{"formula": "adsorbate-free hexagonal La2O3(0001)", "case": "etch step CH3F(g) → CH3 (on 1 O) + F (on 3 La), with the surface's La-O formed (CH3F breaking its C-F bond), supercell cross-section 1.20 nm²", "xc": "r²SCAN+rVV10", "calculated thin-slab energy gap before the reaction step, taking surface states into account [eV]": 4.46, "calculated transition-state bandgap of the thin slab with surface states [eV]": 2.27, "calculated Eg of the thin slab with adsorbed products, surface states included [eV]": 4.25}